DFT results

magnesium orthovanadate (Cmce, orthorhombic), (110) surface; r²SCAN; surface energy: 1.03 J/m2